Mo-Mo contact between bcc (001) faces with interfacial N at 6.7 at/nm², written bottom/top, parallel close-packed rows by r2SCAN (remark: this method missed its lab check; an idealized interface; a lower electronic state may exist; it has moments that may be an artifact) => lowest work of separation over all cuts 4.25 J/m²
(10-15)[1-210] symmetric tilt grain boundary in hcp Ti by r2SCAN (remark: not checked against measurements; r2SCAN puts another bulk phase lower; the work of separation may be too high; may not be converged) => work of separation into two free surfaces 3.39 J/m²